Simulation summary

PBE-D3 run on HF assisted by trifluoroacetic acid at T = 120 °C and P = 3000 Pa (remark: the pressure is the additive's, beside 1,000 Pa of HF) finished: helper's saddle energy on nitride = -0.64 eV, helper's share of the nitride's rate = 0.99, helper's saddle energy on oxide = 0.03 eV, log10 of the selectivity for nitride = 8.08